Simulation summary

Al on Ga's site with added H near the interface of amorphous SiO2 on β-Ga2O3(-201), depth 2.5 Å in β-Ga2O3 (from interface 1); DFT (r2SCAN) (remark: one site in one model; not checked against measurements); binding energy (positive if bound) relative to interstitial H 5.2 Å into the β-Ga2O3 (Fermi level at mid-gap of β-Ga2O3): 0.12 eV; binding energy (positive if bound) relative to interstitial H 5.2 Å into the β-Ga2O3 (Fermi level at the CBM of β-Ga2O3): 0.12 eV